Simulation summary

Formula  Symmetry  Functional  Debye temperature derived from elastic moduli [K]
Ni5Cu  Cm  EAM (force field)  425.3